Crystal	Space group	System	Functional	Remark	Surface energy σ [J/m2]
(010)-oriented HgCd<sub>3</sub>Ta<sub>4</sub>O<sub>14</sub> surface	C2/m	-	r2SCAN	-	1.89
(310)-oriented Li<sub>3</sub>CuO<sub>3</sub> surface	P4<sub>2</sub>/mnm	-	r2SCAN+rVV10	perhaps lowered by a distortion	1.39
(210)-oriented TcGe surface	P2<sub>1</sub>3	-	r2SCAN	-	2.01
(100)-oriented K<sub>3</sub>SbO surface	P-1	-	r2SCAN+rVV10	-	0.35
(0001)-oriented Sb<sub>4</sub>Te surface	R-3m	-	r2SCAN+D4	-	0.17
(01-12)-oriented Ba<sub>7</sub>Nb<sub>2</sub>O<sub>12</sub> surface	R32	-	r2SCAN	-	0.74
Zr7ReN8	Fm-3m	(100) surface	PBEsol	-	1.56
Sc3RuBr4	I4/m	(100) surface	r2SCAN+rVV10	-	0.13
(121)-oriented Zr<sub>2</sub>NiRuSi<sub>2</sub> surface	Pmc2<sub>1</sub>	spin polarization neglected	r2SCAN	-	2.08
(10-11)-oriented Sr<sub>5</sub>PtBi<sub>3</sub> surface	P6<sub>3</sub>/mcm	-	r2SCAN+rVV10	-	0.71
Zn2Be3Te5	P21	(101) surface	r2SCAN	-	0.35
(20-1)-oriented Ta<sub>3</sub>GaGe<sub>4</sub>As surface	C2	-	r2SCAN	-	1.41
CuV2O6	Pbam	(100) surface	r2SCAN+U+rVV10	-	0.30
Li3Zn4NbSe4S4	P-4	(110) surface	r2SCAN	-	0.56
(100)-oriented Ni<sub>3</sub>Os<sub>2</sub>Al<sub>6</sub> surface	Immm	spin polarization neglected	r2SCAN	-	2.01
(10-2)-oriented CdBe<sub>4</sub>Te<sub>5</sub> surface	P2<sub>1</sub>	-	r2SCAN+rVV10	-	0.48
(101)-oriented AgInSiS<sub>4</sub> surface	I-4	-	r2SCAN	may be polar	0.52
(311)-oriented Sr<sub>3</sub>TeS<sub>2</sub> surface	C2/m	-	r2SCAN+rVV10	-	0.48
(11-20)-oriented MnGa<sub>15</sub>As<sub>15</sub>Se surface	R3m	-	r2SCAN	-	0.68
FeGe2Zr	Pbam	(010)-oriented surface	r2SCAN	-	1.59
(02-21)-oriented BaCu<sub>6</sub>HgIn<sub>6</sub>O<sub>14</sub> surface	R-3	-	r2SCAN	may be polar	0.86
Cs8I6Pd	P4/mmm	(113)-oriented surface	r2SCAN+rVV10	-	0.21
(100)-oriented Li<sub>2</sub>Nb<sub>4</sub>O<sub>11</sub> surface	C2/c	-	r2SCAN	-	0.85
(01-18)-oriented Ac<sub>2</sub>MgGeO<sub>6</sub> surface	R32	-	r2SCAN	-	1.25